Computed values

Task: estimate the r2SCAN+rVV10 result for TaWRhNi5 (Amm2).
Answer: D(E) averaged from about 0.2 eV below to about 0.2 eV above EF 0.621 states/eV per atom